r2SCAN with a full core hole predicts that an O atom (neighbours Ga at 1.80 Å (which has 4 O), Zn at 1.95 Å (4 O), In at 2.08 Å (3 O); 1.72 Å from the defect) at an O vacancy (charge 0; the missing O was bonded to 3 In and 1 Ga; nearest metals In at 2.2 Å, Ga at 2.2 Å, In at 2.4 Å, In at 2.8 Å and In at 3.0 Å) in amorphous InGaZnO4 of low density (5.53 g/cm³) (1 eV broadening, energy scale calibrated to ZnO's measured peak) (remark: not checked against measurements; a learned potential made the glass) has an O K-edge absorption intensity at the top of peak 1 of 3 (as a cross section) of 0.96 Mb, a X-ray absorption cross-section σ at the 2nd of 3 O K-edge peaks of 1.18 Mb and an O K-edge XAS peak height (absolute cross section, 3rd of 3 peaks) of 0.57 Mb.